Calculated properties

We ran r2SCAN+D4 on a sheet of LiO4I (I41/a) (4 layers) and found that its mean electron mass is 0.75 m_e.

We ran GLLB-SC on MoSeTe (P3̄m1, #164) and found that its mean electron mass is 0.60 m_e.

When a sheet of SnSSe (C2/m) (2 layers) is calculated with GLLB-SC (remark: doubtful), the mean electron mass is 0.36 m_e.

We ran PBE on LiScBiNbO₆ (Pm, #6) (remark: doubtful) and found that its mean electron mass is 1.45 m_e.

When Na3OBr (Pm-3m) is calculated with PW91, the mean electron mass is 0.32 m_e.

When CsZnBr₃ (P6₃/mmc, #194) is calculated with RPBE, the mean electron mass is 0.37 m_e.

We ran PBEsol on BaSrHfTiO₆ (Pmmm, #47) and found that its mean electron mass is 0.61 m_e.

We ran PBE+D3(BJ) on WMoO4 (Cm) (remark: doubtful) and found that its mean electron mass is 0.65 m_e.